DFT results

r2SCAN gives Mg$_{2}$Co$_{3}$O$_{5}$ [Imm2] an atomic volume of 11.5 Å³ per atom.